compound & space group & system & functional & remark & core-level Hf 4f binding-energy shift (relative to the perfect crystal) [eV] & initial-state part of the Hf 4f shift (relative to the perfect crystal) [eV] & final-state (screening) part of the Hf 4f shift (relative to the perfect crystal) [eV] \\
\hline
HfSiO4 & I41/amd & La on Hf's site next to a vacancy of O, charge -1, atom: Hf with 7 O at 2.07 to 2.26 Å, 2.3 Å from the defect & r2SCAN ΔSCF & such values missed their lab check, which had only other elements; the frozen core may make Hf's shifts 10 to 20% too large & -0.66 & -0.37 & -0.29 \\